DFT results

compound	symmetry	case	method	remark	result
hydroxylated α-Al2O3(0001), with 15.3 bridging OH per nm²	-	ordered monolayer of the silanetriol C4H12O3Si (O-H* + R-Si(OH)3 → O-Si(OH)2R* + H2O, R = butyl), 3.41 molecules per nm², 2 per cell	BEEF-vdW on rev-vdW-DF2 geometries	not checked against measurements; the silanes aren't cross-linked	SAM formation energy per molecule vs the unfunctionalized surface and gas-phase precursor (negative if exothermic) -0.23 eV
Si-CH3-terminated amorphous SiO2 (4.1 groups per nm²)	-	reaction MoOCl4 → MoOCl4* (with its Mo=O added across a bond of the surface's Si, which opens), A = 1.45 nm², P = 10 Pa	transition-state theory on HSE06-D3(BJ)//r2SCAN+rVV10	r2SCAN+rVV10 missed its lab check on sticking probabilities; an unconfirmed saddle; may include the release of crowding strain; one patch of a glass that a learned potential made; the product can fall back, so it assumes a further step that takes 1 s; the slab may have a lower form; with estimated vibrations	common logarithm of the net per-site reaction rate in s⁻¹ at 150 °C, competition from other reactions ignored -16.3; common logarithm of the net per-site reaction rate in s⁻¹ at 250 °C, competition from other reactions ignored -15.7; common logarithm of the net per-site reaction rate in s⁻¹ at 350 °C, competition from other reactions ignored -15.3; common logarithm of the net per-site reaction rate in s⁻¹ at 450 °C, competition from other reactions ignored -15.0
F_O defect in amorphous InGaZnO4 with a low mass density of 4.75 g cm⁻³	-	where the host O had bonds of 1.82 Å to Ga and 2.06 and 2.11 Å to In, Fermi level at the bottom of the conduction band, with respect to 1/2 F2 and 1/2 O2	DFT-HSE06	a learned potential made the glass; not checked against measurements; one site in one model; the ion has left its site, so it's more like an interstitial near a neutral vacancy	E_f (q = -1) 0.48 eV
tetragonal ordered Ge0.25Si0.75	No. 115	substitutional Cu on the Si site, ordered alloy, Wyckoff position 2g with 2 Si and 2 Ge neighbors at an average distance of 2.38 Å	DFT-HSE06	this method missed its lab check on levels	zero-phonon line energy E_ZPL for capture of an electron by the defect with charge 0 0.46 eV; lattice relaxation energy for electron capture by the 0 charge state 0.15 eV; ⟨ħω⟩ (e⁻ capture, initial q = 0) 29 meV; lower-bound Huang-Rhys factor for capture of an electron by the defect with charge 0 5.2; classical CC-diagram barrier to nonradiative electron trapping by a defect of charge 0 0.17 eV; peak emission energy Eem for electron capture at charge 0 (if radiative) 0.31 eV
bond scission in SiClF3* yielding SiF3* + Cl* on hexagonal MoSi2(10-11) terminated by Si atoms	-	-	r2SCAN+rVV10//rev-vdW-DF2	the same calculation in rev-vdW-DF2 missed its lab check	activation energy from the adsorbed reactant 0.80 eV; transition-state level on the energy profile, with the gas-phase reactant as zero 0.49 eV
clean CoSi2(111) terminated by a Si-Co-Si trilayer	-	reaction HfCl4 → HfCl3* + Cl*, A = 1.10 nm², P = 10 Pa	transition-state theory on optB88-vdW//r2SCAN+rVV10	r2SCAN+rVV10 missed its lab check on sticking probabilities; a higher saddle may lie on the way; an unconfirmed saddle; with estimated vibrations	log10(k_rev/s⁻¹) at 250 °C 11.2; log10(forward TOF / s⁻¹) at 250 °C, without the back reaction 4.1
tetragonal (P42/nmc) HfO2 with Si on 6.25% of the cation sites	-	clamped to the polar phase's (111) plane at +3% biaxial strain, in its own lowest orientation, one quasi-random Hf30Si2O64 cell	r2SCAN+rVV10	the tetragonal cell is distorted, and is tetragonal only on average	mean qB(Si) 3.31 e; mean qB(Hf) 2.74 e; mean qB(O) -1.39 e
cubic Nb	No. 229	unsupported nanowire of diameter 1.06 nm with its axis along [100], made, 16 atoms per unit cell	RPBE on rescaled r2SCAN geometries	not checked against measurements; run without spin, though it may be magnetic	excess energy with respect to bulk at 0 K 0.875 eV per atom; excess energy normalized by the nominal surface area at 0 K 2.00 J m⁻²
clean Ru(0001)	-	reaction SiMe2Cl2 → SiC2H6* + Cl* + Cl* (SiMe2Cl2 = dichlorodimethylsilane), 1.01 nm² supercell	rev-vdW-DF2//r2SCAN+rVV10	r2SCAN+rVV10 missed its lab check on barriers	activation barrier from the adsorbed state 0.46 eV; transition-state energy relative to the separated reactants -0.22 eV
a-Ga2O3	-	Ga atom (neighbours O at 1.84, 1.85, 1.87 and 1.91 Å; nearest metal Ga at 3.20 Å; 4.09 Å from the defect) at an O vacancy (charge +1; the missing O was bonded to 4 Ga; nearest metals Ga at 1.7 Å, Ga at 2.1 Å, Ga at 2.2 Å, Ga at 2.3 Å and Ga at 3.3 Å)	LAK on r2SCAN geometries	not checked against measurements; a learned potential made the glass; the isotropic part lacks core polarization; this form is never the stable one in HSE06	a_iso for ⁶⁹Ga 126 MHz; ⁶⁹Ga hyperfine tensor principal component with the smallest absolute value 122 MHz; intermediate-magnitude principal value of the ⁶⁹Ga hyperfine tensor 122 MHz; largest-magnitude principal value of the ⁶⁹Ga hyperfine tensor 135 MHz
the gas-phase ligand exchange Ta(CH3)3Cl2 + Si2H6 → TaH(CH3)2Cl2 + CH3SiH2SiH3	-	-	ωB97M-V//ωB97X-D3(BJ)	-	κ_Eck at 100 °C for the highest-lying TS 1; κ_Eck at 200 °C for the highest-lying TS 1; κ_Eck at 300 °C for the highest-lying TS 1; κ_Eck at 400 °C for the highest-lying TS 1
the gas-phase dissociative electron attachment e⁻ + BH3(thf) → BH2(thf)⁻ (as loosely held pieces) + H	-	thf: tetrahydrofuran	PBE0-D3(BJ)//ωB97X-D3(BJ)	not checked against measurements; a ground state's spin is unsure	thermodynamic threshold energy at 0 K 4.53 eV
the gas-phase ion-pair formation e⁻ + BH3(PH3) → BH2(PH3)⁺ + H⁻ + e⁻	-	-	r2SCAN-D4//ωB97X-D3(BJ)	not checked against measurements	thermodynamic threshold energy at 0 K 9.99 eV
amorphous In-Ga-Zn-O (In:Ga:Zn = 4:2:3)	-	O atom (bonded to 1 Ga and 3 Zn; 3.22 Å from the defect) at an O vacancy (charge 0; the missing O was bonded to 1 In, 1 Ga and 1 Zn; nearest metals Ga at 1.5 Å, Zn at 1.6 Å, In at 2.1 Å, In at 3.2 Å and In at 3.4 Å)	DFT-r2SCAN	such values missed their lab check; a learned potential made the glass; the sign means little, as η is near 1	¹⁷O quadrupolar coupling constant C_Q 3.18 MHz; asymmetry parameter of the nuclear quadrupole interaction 0.99
wurtzite GaN with 8.33% B on the cation sublattice	-	(0001) film biaxially strained by -2%, one Ga44B4N48 SQS, P reversal in 48 f.u., lowest path found, path unconstrained	HSE06 on r2SCAN+rVV10 geometries	-	theoretical band gap (at the transition state) 3.28 eV
β-Si3N4(0001) with 6.0 OH/nm² and 6.0 NH/nm²	-	reaction N-H* + Hf(NO3)4 → N-Hf(NO3)3* + HNO3, 1.50 nm² supercell	rev-vdW-DF2//r2SCAN+rVV10	not checked against measurements; other bonds change too; the slab has a lower form	ΔEr for forming the adsorbed products from the non-interacting reactants 0.18 eV; reaction energy between isolated reactants and isolated products 0.72 eV; energy cost of desorbing the volatile by-product 0.54 eV